First-principles data

ordered Sn0.5Si1.5GeN4 (#6); r²SCAN+D3(BJ)-ATM; CBM effective mass 0.36 mₑ
CsCuCl2 (#129); GGA-PBEsol; CBM effective mass 0.31 mₑ